First-principles data

According to PET-MAD-S 1.6 (machine-learned potential), Na2SnGeI6 (space group R3) has a C44 of 5.98 GPa, a ν_VRH of 0.184, a longitudinal wave speed cL in a polycrystal of 1.737 km s⁻¹, a transverse sound velocity vt of the polycrystalline aggregate of 1.081 km s⁻¹ and a θD from elastic constants of 103.7 K.

At the SevenNet-l3i5 (machine-learned potential) level, In1 Na2 O4 Y1 (space group P2/m) shows an enthalpy of formation of -2.20 eV/atom.